With DFT (LDA), we obtain for Ta3VC4 (Pm-3m) an electronic density of states near the Fermi level (within about 0.2 eV) of 0.452 states/eV per atom.

With DFT (r2SCAN), we obtain for HfTi3Ge4 (Pmmm) an electronic density of states near the Fermi level (within about 0.2 eV) of 0.435 states/eV per atom.

Calculations on Au4In3Sn3 (P3m1) with MS2 (remark: doubtful) yield an electronic density of states near the Fermi level (within about 0.2 eV) of 0.300 states/eV per atom.

With hybrid DFT (HSE06), we obtain for Pt2CuZn (Fm-3m) an electronic density of states near the Fermi level (within about 0.2 eV) of 0.119 states/eV per atom.

Calculations on Y3ScIn4 (Im-3m) with HSE12s yield an electronic density of states near the Fermi level (within about 0.2 eV) of 0.432 states/eV per atom.

With DFT (LDA), we obtain for MgZnSn (P63/mmc) (same cell size and shape as MgZnGe) (remark: doubtful: it relaxed to a cell whose proportions differ from the given one's by over 8%) an electronic density of states near the Fermi level (within about 0.2 eV) of 0.250 states/eV per atom.

With HISS, we obtain for CaFeIrGe2 (I-4m2) (biaxially strained by -0.75% in the (100) plane) an electronic density of states near the Fermi level (within about 0.2 eV) of 0.261 states/eV per atom, a spin polarisation of the electronic states near the Fermi level of 23.75 % and a largest local spin magnetic moment μ_spin of 3.252 μB.

Calculations on Pt2Au3 (I4/mmm) with DFT (LDA) yield an electronic density of states near the Fermi level (within about 0.2 eV) of 0.571 states/eV per atom.

Calculations on Sc4Pt2PdNi (R-3m) (at a pressure of 12 GPa) with DFT (LDA) yield an electronic density of states near the Fermi level (within about 0.2 eV) of 0.671 states/eV per atom.

With DFT-PBEsol, we obtain for Ti3Ru (Fm-3m) (at a pressure of 7.5 GPa) an electronic density of states near the Fermi level (within about 0.2 eV) of 1.672 states/eV per atom, a ⟨vF⟩ of 3.283 10⁵ m/s, a largest local spin magnetic moment μ_spin of 0.000 μB and a spin polarisation of the electronic states near the Fermi level of -4.69 %.

Calculations on Cu2O (dicopper oxide) (Imma) with DFT (r2SCAN) yield an electronic density of states near the Fermi level (within about 0.2 eV) of 0.062 states/eV per atom.

With hybrid DFT (HSE06), we obtain for HfTiTa2Si4 (Pmmm) (on the lattice of HfTiV2Si4) an electronic density of states near the Fermi level (within about 0.2 eV) of 0.337 states/eV per atom.

Calculations on Rh2NiAl4 (R-3m) (biaxially strained by -4.5% in the (0001) plane) with TM yield an electronic density of states near the Fermi level (within about 0.2 eV) of 0.264 states/eV per atom.

With SCAN+rVV10, we obtain for Ni2Ge (dinickel germanide) (P-62m) (remark: doubtful) an electronic density of states near the Fermi level (within about 0.2 eV) of 0.324 states/eV per atom.

With DFT (r2SCAN), we obtain for La2Pd2In (P4/mbm) an electronic density of states near the Fermi level (within about 0.2 eV) of 0.529 states/eV per atom, a VRH shear modulus G of 28.21 GPa, a VRH-averaged elastic modulus E of 75.21 GPa, an elastic stiffness constant C11 of 100.9 GPa, an elastic stiffness constant C12 of 59.38 GPa and an elastic stiffness constant C13 of 62.33 GPa.

Calculations on HfRu4Zn2Ge (P4/mmm) with LDA (VWN) yield an electronic density of states near the Fermi level (within about 0.2 eV) of 0.996 states/eV per atom.